adsorbed N2 on θ-phase TaN(0001) with every next-layer N site taken by NH, undissociated, 1.12 molecules/nm² by r2SCAN+rVV10 (remark: an idealized termination) -> slab deformation energy 0.00 eV, adsorbate strain energy (distortion/interaction analysis) 0.00 eV, adsorbate-surface interaction energy E_int at the adsorbed geometry -0.12 eV, E_ads,nl (nonlocal dispersion part of the adsorption energy) -0.09 eV, ZPE change on adsorption 0.01 eV, largest harmonic wavenumber of the adsorbed species 2405 cm⁻¹
reaction AlH3(N(CH3)3)* → AlH3* + N(CH3)3* on Ir(111) precovered with 1.9 hfac per nm², 1.61 nm² cell, hfac: hexafluoroacetylacetonate by harmonic transition-state theory on optB88-vdW//rev-vdW-DF2 (remark: the same calculation in rev-vdW-DF2 missed its lab check on clean surfaces' barriers; the barrier may be too high, as the path starts above the reactants' lowest state; only an estimate, as no saddle converged; may be too fast, as any rise to the separated fragments isn't counted; further bonds break past the saddle) -> log₁₀ of the reaction probability per gas-surface collision at 300 °C, without blocking by the layer 0.0
atomic S on the Si-terminated hexagonal MoSi2(10-11) surface, 1.4 × 10¹⁴ S atoms/cm², lowest-energy position by rev-vdW-DF2 -> largest shift in a host atom's position 0.40 Å, elastic energy of the host crystal 0.38 eV
beta-Si3N4, S on the N site, charge -3, C1 but nearly Cs symmetry, atom: the defect's S, with 2 Si and 1 N as neighbours by RPBE at r2SCAN's lattice -> Einstein frequency along the stiffest axis (all other atoms fixed) 398 cm⁻¹